compound; space group; case; theory; remark; result
ruthenium; P63/mmc; diffusion of interstitial nitrogen, highest-lying saddle-point configuration for nitrogen migration in the [001] direction, 3-fold coordinated by ruthenium; r2SCAN; -; "Bader charge of N -0.93 e; Bader volume of N 7.3 Å³"
OH-terminated amorphous SiO2 (4.1 OH nm⁻²); -; N atom (bonded to 2 C and Hf, and to Si of the surface) of intact adsorbed Hf(NEtMe)4, areal coverage of 0.69 per square nanometer; r2SCAN on r2SCAN+rVV10 geometries; "one small patch, and a learned potential made the glass; the surface is metastable, as it has a lower form; at best metastable, as a reacted form is lower"; "Bader charge of N (ground state) -1.44 e; Bader charge of N (with the core hole, counting its charge) -1.29 e; adsorbate's gain of Bader electrons with the core hole (which overstates the charge transfer) 0.15"